With LAK with a full core hole on r2SCAN geometries, we obtain for an O atom (neighbours Zn at 1.91 Å (which has 4 O), In at 2.10 Å (5 O), In at 2.19 Å (6 O)) in a-InGaZnO$_4$ at a low density of 4.75 g/cm³ (pristine, quenched model 6, 1 eV broadening, energies calibrated against the measured ZnO peak) (remark: such values missed their lab check; a learned potential made the glass) an onset energy of the oxygen K-edge NEXAFS spectrum at the 0.25 Mb level of 531.10 eV, an absorption-weighted mean photon energy ⟨E⟩ at the O K edge from 528 to 548 eV of 538.22 eV, an O K-edge XAS peak position (1st of 2 peaks) of 533.4 eV and an absorption peak position E$_{peak}$ at the O K edge (peak 2 of 2) of 538.4 eV.
With r2SCAN with half a core hole, we obtain for an O atom (neighbours Zn at 1.94 Å (which has 4 O), Zn at 1.98 Å (5 O), In at 2.11 Å (5 O), In at 2.21 Å (6 O)) in amorphous indium zinc oxide with an atomic In:Zn ratio of 1:1 (pristine, quenched model 6, 1 eV broadening, energies calibrated against the measured ZnO peak) (remark: such values missed their lab check; a learned potential made the glass) an onset energy of the oxygen K-edge NEXAFS spectrum at the 0.25 Mb level of 532.13 eV, an absorption-weighted mean photon energy ⟨E⟩ at the O K edge from 528 to 548 eV of 538.83 eV, an O K-edge XAS peak position (1st of 3 peaks) of 534.4 eV, an absorption peak position E$_{peak}$ at the O K edge (peak 2 of 3) of 537.0 eV and an energy of the 3rd of 3 peaks in the O K-edge XAS spectrum of 544.5 eV.
With LAK with a full core hole on r2SCAN geometries, we obtain for an O atom (of a hydroxyl; neighbours Ga at 2.15 Å (which has 5 O), In at 2.16 Å (5 O), In at 2.35 Å (6 O); H at 0.979 Å; 0.98 Å from the defect) at interstitial H (charge +1; as a hydroxyl; nearest metals Ga at 2.5 Å, In at 2.6 Å, In at 2.9 Å, Ga at 3.1 Å and Ga at 3.2 Å) in amorphous indium gallium oxide with an atomic In:Ga ratio of 1:1 (broadening of 1 eV, energy axis shifted so the ZnO peak matches experiment) (remark: such values missed their lab check; a learned potential made the glass) an onset energy of the oxygen K-edge NEXAFS spectrum at the 0.25 Mb level of 533.56 eV, an absorption-weighted mean photon energy ⟨E⟩ at the O K edge from 528 to 548 eV of 539.10 eV, an O K-edge XAS peak position (1st of 2 peaks) of 536.5 eV and an absorption peak position E$_{peak}$ at the O K edge (peak 2 of 2) of 539.7 eV.
Calculations on an O atom (neighbours Ga at 1.89 Å (which has 4 O), Ga at 1.91 Å (4 O), Ga at 1.96 Å (5 O); 2.47 Å from the defect) at an O vacancy (charge +2; the missing O was bonded to 3 Ga; nearest metals Ga at 2.2 Å, Ga at 2.2 Å, Ga at 2.8 Å, Ga at 3.3 Å and Zn at 3.4 Å) in amorphous gallium zinc oxide with an atomic Ga:Zn ratio of 2:1 (broadening of 1 eV, energy axis shifted so the ZnO peak matches experiment) with r2SCAN with half a core hole (remark: such values missed their lab check; a learned potential made the glass; includes a lasting rearrangement of the glass) yield an onset energy of the oxygen K-edge NEXAFS spectrum at the 0.25 Mb level of 532.09 eV, an absorption-weighted mean photon energy ⟨E⟩ at the O K edge from 528 to 548 eV of 539.45 eV, an O K-edge XAS peak position (1st of 3 peaks) of 534.6 eV, an absorption peak position E$_{peak}$ at the O K edge (peak 2 of 3) of 538.1 eV and an energy of the 3rd of 3 peaks in the O K-edge XAS spectrum of 542.2 eV.
With LAK with a full core hole on r2SCAN geometries, we obtain for an O atom (neighbours Ga at 1.88 Å (which has 5 O), Ga at 1.91 Å (5 O), In at 2.20 Å (6 O), In at 2.46 Å (6 O)) in amorphous indium gallium oxide with an atomic In:Ga ratio of 2:1 (pristine, quenched model 7, 1 eV broadening, energies calibrated against the measured ZnO peak) (remark: such values missed their lab check; a learned potential made the glass) an onset energy of the oxygen K-edge NEXAFS spectrum at the 0.25 Mb level of 532.43 eV, an absorption-weighted mean photon energy ⟨E⟩ at the O K edge from 528 to 548 eV of 538.95 eV, an O K-edge XAS peak position (1st of 3 peaks) of 534.2 eV, an absorption peak position E$_{peak}$ at the O K edge (peak 2 of 3) of 538.7 eV and an energy of the 3rd of 3 peaks in the O K-edge XAS spectrum of 542.2 eV.
With r2SCAN with a full core hole, we obtain for an O atom (neighbours Zn at 1.96 Å (which has 5 O), Zn at 2.00 Å (4 O), In at 2.10 Å (5 O), In at 2.35 Å (6 O)) in amorphous indium zinc oxide with an atomic In:Zn ratio of 1:5 (pristine, quenched model 6, 1 eV broadening, energies calibrated against the measured ZnO peak) (remark: such values missed their lab check; a learned potential made the glass) an onset energy of the oxygen K-edge NEXAFS spectrum at the 0.25 Mb level of 531.38 eV, an absorption-weighted mean photon energy ⟨E⟩ at the O K edge from 528 to 548 eV of 538.84 eV, an O K-edge XAS peak position (1st of 3 peaks) of 533.0 eV, an absorption peak position E$_{peak}$ at the O K edge (peak 2 of 3) of 539.4 eV and an energy of the 3rd of 3 peaks in the O K-edge XAS spectrum of 543.5 eV.
With LAK with a full core hole on r2SCAN geometries, we obtain for an O atom (neighbours Zn at 2.03 Å (which has 4 O), In at 2.15 Å (6 O), In at 2.15 Å (6 O), In at 2.39 Å (6 O)) in amorphous In-Zn oxide (In:Zn = 5:1) (defect-free, quenched sample 4, 1 eV broadening, energy scale calibrated to ZnO's measured peak) (remark: such values missed their lab check; a learned potential made the glass) an onset energy of the oxygen K-edge NEXAFS spectrum at the 0.25 Mb level of 531.32 eV, an absorption-weighted mean photon energy ⟨E⟩ at the O K edge from 528 to 548 eV of 538.05 eV, an O K-edge XAS peak position (1st of 2 peaks) of 532.9 eV and an absorption peak position E$_{peak}$ at the O K edge (peak 2 of 2) of 537.2 eV.
With LAK with a full core hole on r2SCAN geometries, we obtain for an O atom (neighbours Ga at 1.83 Å (which has 4 O), Ga at 1.83 Å (4 O), Ga at 1.98 Å (5 O)) in amorphous gallium zinc oxide with an atomic Ga:Zn ratio of 5:1 (pristine, quenched model 7, 1 eV broadening, energies calibrated against the measured ZnO peak) (remark: such values missed their lab check; a learned potential made the glass) an onset energy of the oxygen K-edge NEXAFS spectrum at the 0.25 Mb level of 532.88 eV, an absorption-weighted mean photon energy ⟨E⟩ at the O K edge from 528 to 548 eV of 539.05 eV, an O K-edge XAS peak position (1st of 4 peaks) of 534.5 eV, an absorption peak position E$_{peak}$ at the O K edge (peak 2 of 4) of 536.8 eV, an energy of the 3rd of 4 peaks in the O K-edge XAS spectrum of 540.8 eV and a location of the 4th of 4 maxima in the O K-edge absorption cross-section of 545.2 eV.
Calculations on an O atom (neighbours Ga at 1.87 Å (which has 4 O), In at 2.08 Å (5 O), In at 2.11 Å (5 O)) in amorphous In-Ga oxide (In:Ga = 1:2) (defect-free, quenched sample 8, 1 eV broadening, energy scale calibrated to ZnO's measured peak) with LAK with a full core hole on r2SCAN geometries (remark: such values missed their lab check; a learned potential made the glass) yield an onset energy of the oxygen K-edge NEXAFS spectrum at the 0.25 Mb level of 531.96 eV, an absorption-weighted mean photon energy ⟨E⟩ at the O K edge from 528 to 548 eV of 538.36 eV, an O K-edge XAS peak position (1st of 5 peaks) of 533.3 eV, an absorption peak position E$_{peak}$ at the O K edge (peak 2 of 5) of 534.5 eV, an energy of the 3rd of 5 peaks in the O K-edge XAS spectrum of 537.7 eV and a location of the 4th of 5 maxima in the O K-edge absorption cross-section of 539.5 eV.
Calculations on an O atom (neighbours Ga at 1.85 Å (which has 4 O), Zn at 1.92 Å (5 O), In at 2.39 Å (5 O), In at 2.43 Å (6 O)) in amorphous InGaZnO_x (In/Ga/Zn molar ratio 3/2/1) (pristine, quenched model 8, 1 eV broadening, energies calibrated against the measured ZnO peak) with r2SCAN with half a core hole (remark: such values missed their lab check; a learned potential made the glass) yield an onset energy of the oxygen K-edge NEXAFS spectrum at the 0.25 Mb level of 531.66 eV, an absorption-weighted mean photon energy ⟨E⟩ at the O K edge from 528 to 548 eV of 538.83 eV, an O K-edge XAS peak position (1st of 2 peaks) of 534.1 eV and an absorption peak position E$_{peak}$ at the O K edge (peak 2 of 2) of 537.8 eV.
Calculations on an O atom (neighbours Zn at 1.96 Å (which has 4 O), In at 2.06 Å (5 O), In at 2.10 Å (5 O); 2.63 Å from the defect) at an O vacancy (charge 0; the missing O was bonded to 2 Ga and 1 Zn; nearest metals Ga at 1.5 Å, Zn at 1.8 Å, In at 2.5 Å, Ga at 3.0 Å and Zn at 3.2 Å) in amorphous InGaZnO_x (In/Ga/Zn molar ratio 2/3/1) (broadening of 1 eV, energy axis shifted so the ZnO peak matches experiment) with r2SCAN with a full core hole (remark: such values missed their lab check; a learned potential made the glass) yield an onset energy of the oxygen K-edge NEXAFS spectrum at the 0.25 Mb level of 530.94 eV, an absorption-weighted mean photon energy ⟨E⟩ at the O K edge from 528 to 548 eV of 538.53 eV, an O K-edge XAS peak position (1st of 3 peaks) of 533.1 eV, an absorption peak position E$_{peak}$ at the O K edge (peak 2 of 3) of 537.1 eV and an energy of the 3rd of 3 peaks in the O K-edge XAS spectrum of 540.0 eV.
With r2SCAN with half a core hole, we obtain for an O atom (neighbours Zn at 2.04 Å (which has 4 O), In at 2.11 Å (6 O), In at 2.30 Å (6 O), In at 2.36 Å (6 O)) in amorphous InGaZnO_x (In/Ga/Zn molar ratio 5/1/6) (pristine, quenched model 7, 1 eV broadening, energies calibrated against the measured ZnO peak) (remark: such values missed their lab check; a learned potential made the glass) an onset energy of the oxygen K-edge NEXAFS spectrum at the 0.25 Mb level of 531.17 eV, an absorption-weighted mean photon energy ⟨E⟩ at the O K edge from 528 to 548 eV of 538.15 eV, an O K-edge XAS peak position (1st of 2 peaks) of 533.2 eV and an absorption peak position E$_{peak}$ at the O K edge (peak 2 of 2) of 537.0 eV.
Calculations on an O atom (neighbours Zn at 1.99 Å (which has 5 O), In at 2.18 Å (5 O), In at 2.24 Å (5 O), In at 2.26 Å (6 O)) in amorphous In-Ga-Zn oxide (In:Ga:Zn = 2:1:2) (defect-free, quenched sample 6, 1 eV broadening, energy scale calibrated to ZnO's measured peak) with LAK with a full core hole on r2SCAN geometries (remark: such values missed their lab check; a learned potential made the glass) yield an onset energy of the oxygen K-edge NEXAFS spectrum at the 0.25 Mb level of 531.35 eV, an absorption-weighted mean photon energy ⟨E⟩ at the O K edge from 528 to 548 eV of 538.35 eV, an O K-edge XAS peak position (1st of 4 peaks) of 533.3 eV, an absorption peak position E$_{peak}$ at the O K edge (peak 2 of 4) of 539.8 eV, an energy of the 3rd of 4 peaks in the O K-edge XAS spectrum of 543.6 eV and a location of the 4th of 4 maxima in the O K-edge absorption cross-section of 545.8 eV.
With r2SCAN with half a core hole, we obtain for an O atom (neighbours Ga at 1.81 Å (which has 4 O), Zn at 1.95 Å (4 O), Zn at 1.95 Å (4 O); 3.22 Å from the defect) at an O vacancy (charge 0; the missing O was bonded to 1 Ga and 3 Zn; nearest metals Zn at 1.4 Å, Zn at 1.8 Å, Zn at 1.9 Å, Ga at 3.0 Å and Zn at 3.4 Å) in amorphous gallium zinc oxide with an atomic Ga:Zn ratio of 1:5 (broadening of 1 eV, energy axis shifted so the ZnO peak matches experiment) (remark: such values missed their lab check; a learned potential made the glass; includes a lasting rearrangement of the glass) an onset energy of the oxygen K-edge NEXAFS spectrum at the 0.25 Mb level of 531.96 eV, an absorption-weighted mean photon energy ⟨E⟩ at the O K edge from 528 to 548 eV of 538.93 eV, an O K-edge XAS peak position (1st of 3 peaks) of 534.6 eV, an absorption peak position E$_{peak}$ at the O K edge (peak 2 of 3) of 538.4 eV and an energy of the 3rd of 3 peaks in the O K-edge XAS spectrum of 542.5 eV.
Calculations on an O atom (neighbours Zn at 1.99 Å (which has 4 O), Zn at 2.09 Å (4 O), In at 2.10 Å (5 O), In at 2.25 Å (6 O); 1.68 Å from the defect) at an O vacancy (charge +2; the missing O was bonded to 2 In and 2 Zn; nearest metals Zn at 1.9 Å, In at 1.9 Å, Zn at 2.0 Å, In at 2.5 Å and Zn at 3.0 Å) in amorphous indium zinc oxide with an atomic In:Zn ratio of 1:2 (broadening of 1 eV, energy axis shifted so the ZnO peak matches experiment) with LAK with a full core hole on r2SCAN geometries (remark: such values missed their lab check; a learned potential made the glass) yield an onset energy of the oxygen K-edge NEXAFS spectrum at the 0.25 Mb level of 531.38 eV, an absorption-weighted mean photon energy ⟨E⟩ at the O K edge from 528 to 548 eV of 538.47 eV, an O K-edge XAS peak position (1st of 5 peaks) of 532.7 eV, an absorption peak position E$_{peak}$ at the O K edge (peak 2 of 5) of 534.4 eV, an energy of the 3rd of 5 peaks in the O K-edge XAS spectrum of 537.1 eV and a location of the 4th of 5 maxima in the O K-edge absorption cross-section of 542.8 eV.
With LAK with a full core hole on r2SCAN geometries, we obtain for an O atom (neighbours In at 2.07 Å (which has 5 O), In at 2.13 Å (5 O), In at 2.17 Å (5 O), In at 2.42 Å (6 O); 3.99 Å from the defect) at an O vacancy (charge +2; the missing O was bonded to 2 In and 1 Zn; nearest metals Zn at 1.5 Å, In at 2.1 Å, Zn at 2.7 Å, In at 2.9 Å and Zn at 3.1 Å) in amorphous indium zinc oxide with an atomic In:Zn ratio of 2:1 (broadening of 1 eV, energy axis shifted so the ZnO peak matches experiment) (remark: such values missed their lab check; a learned potential made the glass) an onset energy of the oxygen K-edge NEXAFS spectrum at the 0.25 Mb level of 531.13 eV, an absorption-weighted mean photon energy ⟨E⟩ at the O K edge from 528 to 548 eV of 538.38 eV, an O K-edge XAS peak position (1st of 3 peaks) of 532.3 eV, an absorption peak position E$_{peak}$ at the O K edge (peak 2 of 3) of 537.0 eV and an energy of the 3rd of 3 peaks in the O K-edge XAS spectrum of 545.9 eV.
Calculations on an O atom (neighbours Ga at 1.92 Å (which has 4 O), Ga at 2.00 Å (4 O), Zn at 2.06 Å (4 O), Zn at 2.26 Å (4 O); 2.39 Å from the defect) at an O vacancy (charge +2; the missing O was bonded to 1 Ga and 3 Zn; nearest metals Ga at 2.0 Å, Zn at 2.1 Å, Zn at 2.7 Å, Zn at 2.8 Å and Ga at 3.4 Å) in amorphous In-Ga-Zn oxide (In:Ga:Zn = 1:3:6) (1 eV broadening, energy scale calibrated to ZnO's measured peak) with r2SCAN with a full core hole (remark: such values missed their lab check; a learned potential made the glass) yield an onset energy of the oxygen K-edge NEXAFS spectrum at the 0.25 Mb level of 532.57 eV, an absorption-weighted mean photon energy ⟨E⟩ at the O K edge from 528 to 548 eV of 538.28 eV, an O K-edge XAS peak position (1st of 2 peaks) of 535.0 eV and an absorption peak position E$_{peak}$ at the O K edge (peak 2 of 2) of 545.5 eV.
With LAK with a full core hole on r2SCAN geometries, we obtain for an O atom (neighbours Zn at 2.02 Å (which has 5 O), Zn at 2.03 Å (5 O), In at 2.11 Å (5 O), In at 2.26 Å (6 O)) in amorphous InGaZnO_x (In/Ga/Zn molar ratio 4/1/1) (pristine, quenched model 7, 1 eV broadening, energies calibrated against the measured ZnO peak) (remark: such values missed their lab check; a learned potential made the glass) an onset energy of the oxygen K-edge NEXAFS spectrum at the 0.25 Mb level of 531.63 eV, an absorption-weighted mean photon energy ⟨E⟩ at the O K edge from 528 to 548 eV of 538.40 eV, an O K-edge XAS peak position (1st of 3 peaks) of 533.7 eV, an absorption peak position E$_{peak}$ at the O K edge (peak 2 of 3) of 537.1 eV and an energy of the 3rd of 3 peaks in the O K-edge XAS spectrum of 540.1 eV.
Calculations on the mean spectrum of 8 random O atoms in amorphous indium zinc oxide with an atomic In:Zn ratio of 1:3 (pristine, quenched model 7, 1 eV broadening, energies calibrated against the measured ZnO peak) with r2SCAN with half a core hole (remark: such values missed their lab check; a learned potential made the glass) yield an onset energy of the oxygen K-edge NEXAFS spectrum at the 0.25 Mb level of 531.56 eV, an absorption-weighted mean photon energy ⟨E⟩ at the O K edge from 528 to 548 eV of 538.67 eV and an O K-edge absorption peak energy (single peak) of 536.9 eV.
Calculations on an O atom (neighbours Ga at 1.81 Å (which has 4 O), In at 2.15 Å (6 O), In at 2.15 Å (6 O)) in amorphous indium gallium oxide with an atomic In:Ga ratio of 1:5 (pristine, quenched model 5, 1 eV broadening, energies calibrated against the measured ZnO peak) with r2SCAN with a full core hole (remark: such values missed their lab check; a learned potential made the glass) yield an onset energy of the oxygen K-edge NEXAFS spectrum at the 0.25 Mb level of 532.28 eV, an absorption-weighted mean photon energy ⟨E⟩ at the O K edge from 528 to 548 eV of 538.33 eV, an O K-edge XAS peak position (1st of 3 peaks) of 533.6 eV, an absorption peak position E$_{peak}$ at the O K edge (peak 2 of 3) of 535.5 eV and an energy of the 3rd of 3 peaks in the O K-edge XAS spectrum of 539.7 eV.
With r2SCAN with half a core hole, we obtain for an O atom (neighbours In at 2.09 Å (which has 6 O), Zn at 2.15 Å (5 O), In at 2.21 Å (6 O), In at 2.29 Å (6 O)) in amorphous InGaZnO_x (In/Ga/Zn molar ratio 3/1/2) (pristine, quenched model 7, 1 eV broadening, energies calibrated against the measured ZnO peak) (remark: such values missed their lab check; a learned potential made the glass) an onset energy of the oxygen K-edge NEXAFS spectrum at the 0.25 Mb level of 531.17 eV, an absorption-weighted mean photon energy ⟨E⟩ at the O K edge from 528 to 548 eV of 538.34 eV, an O K-edge XAS peak position (1st of 3 peaks) of 533.7 eV, an absorption peak position E$_{peak}$ at the O K edge (peak 2 of 3) of 537.5 eV and an energy of the 3rd of 3 peaks in the O K-edge XAS spectrum of 539.7 eV.
With r2SCAN with a full core hole, we obtain for an O atom (neighbours Ga at 1.90 Å (which has 6 O), In at 2.11 Å (5 O), In at 2.18 Å (6 O)) in amorphous indium gallium oxide with an atomic In:Ga ratio of 3:1 (pristine, quenched model 7, 1 eV broadening, energies calibrated against the measured ZnO peak) (remark: such values missed their lab check; a learned potential made the glass) an onset energy of the oxygen K-edge NEXAFS spectrum at the 0.25 Mb level of 531.54 eV, an absorption-weighted mean photon energy ⟨E⟩ at the O K edge from 528 to 548 eV of 538.33 eV, an O K-edge XAS peak position (1st of 3 peaks) of 533.5 eV, an absorption peak position E$_{peak}$ at the O K edge (peak 2 of 3) of 538.2 eV and an energy of the 3rd of 3 peaks in the O K-edge XAS spectrum of 540.5 eV.
With LAK with a full core hole on r2SCAN geometries, we obtain for the mean spectrum of 8 random O atoms in amorphous InGaZnO_x (In/Ga/Zn molar ratio 1/4/1) (pristine, quenched model 4, 1 eV broadening, energies calibrated against the measured ZnO peak) (remark: such values missed their lab check; a learned potential made the glass) an onset energy of the oxygen K-edge NEXAFS spectrum at the 0.25 Mb level of 532.16 eV, an absorption-weighted mean photon energy ⟨E⟩ at the O K edge from 528 to 548 eV of 538.72 eV, an O K-edge XAS peak position (1st of 2 peaks) of 534.2 eV and an absorption peak position E$_{peak}$ at the O K edge (peak 2 of 2) of 537.8 eV.
With r2SCAN with a full core hole, we obtain for an O atom (neighbours In at 2.10 Å (which has 5 O), In at 2.20 Å (5 O), In at 2.22 Å (6 O), In at 2.23 Å (6 O)) in a-In$_2$O$_3$ (pristine, quenched model 7, 1 eV broadening, energies calibrated against the measured ZnO peak) (remark: such values missed their lab check; a learned potential made the glass) an onset energy of the oxygen K-edge NEXAFS spectrum at the 0.25 Mb level of 531.45 eV, an absorption-weighted mean photon energy ⟨E⟩ at the O K edge from 528 to 548 eV of 538.35 eV, an O K-edge XAS peak position (1st of 4 peaks) of 533.2 eV, an absorption peak position E$_{peak}$ at the O K edge (peak 2 of 4) of 537.1 eV, an energy of the 3rd of 4 peaks in the O K-edge XAS spectrum of 540.9 eV and a location of the 4th of 4 maxima in the O K-edge absorption cross-section of 543.4 eV.